{"compound": "α-cristobalite SiO2(101) with 4.9 single silanols per nm²", "system": "reaction Y-O-H* + AlMe3 → Y-O-AlMe2* + CH4 (next cycle's ligand exchange; following O-H* + YCp3 → O-Y(C5H5)2* + CpH and then O-Y(C5H5)2* + H2O → O-Y(C5H5)(OH)* + CpH and then O-Y(C5H5)(OH)* + H2O → O-Y(OH)2* + CpH; the grafted Y is bonded to three O and one OH of the surface), 1.63 nm² cell", "method": "r2SCAN+rVV10", "remark": "this method missed its lab check on barriers; a surface group had already gained or lost an atom, unlike in the equation; the starting fragment isn't quite the equation's", "E_act (adsorbed reactants → TS) [eV]": 1.16, "relative energy of the TS (separated reactants = 0) [eV]": -0.95, "ΔE‡_rev (adsorbed products → TS) [eV]": 1.61}
{"compound": "Ta2AlC", "space_group": "P6_3/mmc", "system": "N at a vacancy trap on the Al sublattice, N coordinated by 3 Al and 2 Ta, vacancy formation energy included, N referenced to N2 gas and removed Al to elemental Al", "method": "r2SCAN meta-GGA", "remark": "not checked against measurements; a site further from the vacancy may bind it more", "heat of solution without zero-point correction [eV]": 1.43, "zero-point-corrected energy of solution ΔE_sol [eV]": 1.46}
{"compound": "Si(110), with one H on each top Si atom", "system": "etch step (*Si)SiF3 → *SiF + SiF2(g) (SiF2 leaving; once the site has reacted with 2 HF), 1.25 nm² cell", "method": "transition-state theory on r2SCAN+rVV10", "remark": "this method missed its lab check on barriers; a lower path may exist", "common logarithm of the barrier-crossing rate coefficient in s⁻¹ at 25 °C": -17.2, "common logarithm of the barrier-crossing rate coefficient in s⁻¹ at 250 °C": -4.0, "common logarithm of the barrier-crossing rate coefficient in s⁻¹ at 600 °C": 3.1}
{"compound": "reaction Ni(CH2CHCH2)(Cp)* → Ni(Cp)* + CH2CHCH2* on Si-terminated NiSi2(111) precovered with 5.2 CH3 per nm²", "system": "A = 1.15 nm²", "method": "rev-vdW-DF2", "remark": "this method missed its lab check on clean surfaces' barriers; DFT didn't follow the whole path", "activation energy (Ea) relative to the adsorbed reactant state [eV]": 0.57, "saddle-point energy with respect to the gaseous reactant [eV]": -0.15, "ΔEa,app (covered − clean), with gas-phase reference states [eV]": 1.26}
{"compound": "β-Ga2O3", "space_group": "C2/m", "system": "Ag on Ga's site, charge -2, on the Ga site with 6 O at 1.94 to 2.07 Å, atom: O with 2 Ga at 1.78 Å and 1 Ag at 2.21 Å, 2.2 Å from the defect", "method": "r2SCAN ΔSCF", "remark": "such values missed their lab check", "ΔEB(O 1s) relative to the same site in the perfect lattice [eV]": -1.62, "O 1s core-level shift with respect to the site-averaged pristine bulk value [eV]": -1.49, "initial-state term of ΔEB(O 1s) (defective minus perfect crystal, same site) [eV]": -1.54, "core-hole screening component of the oxygen 1s XPS chemical shift vs. the same crystallographic site in the defect-free crystal [eV]": -0.08}
{"compound": "non-crystalline In-Ga oxide of metal composition In:Ga = 1:2", "system": "O atom (neighbours Ga at 1.83 Å (which has 4 O), Ga at 1.87 Å (5 O), In at 2.16 Å (6 O)), pristine structure from quench run 5, 1 eV line broadening, absolute energy scale set by the measured peak of ZnO", "method": "r2SCAN with a full core hole", "remark": "such values missed their lab check; a learned potential made the glass", "O K-edge XANES onset energy at σ = 0.25 Mb [eV]": 532.79, "O K-edge XAS centroid (528–548 eV) [eV]": 538.58, "O K-edge XAS peak position (1st of 3 peaks) [eV]": 534.4, "energy of the 2nd of 3 peaks in the O K-edge XANES [eV]": 537.2, "O K-edge XANES peak position (peak 3 of 3) [eV]": 539.7}
{"compound": "Br-exchanged Ge(111):H (one H per top Ge atom) with 4.8 H per nm² converted to Br", "system": "reaction H(surface) + 1/2 Br2(g) → Br(surface) + 1/2 H2(g), cell area 1.25 nm²", "method": "RPBE//r2SCAN+rVV10", "remark": "r2SCAN+rVV10 missed its lab check on metals", "mean energy change of the reaction on going from zero to this coverage [eV]": -1.07}
{"compound": "zinc-blende gallium antimonide", "system": "Au interstitial defect (Au_i)", "method": "DD-RSH-CAM", "remark": "a lower state may be missing; a charge may not be stable; this method missed its lab check", "lowest stable net charge [e]": -1}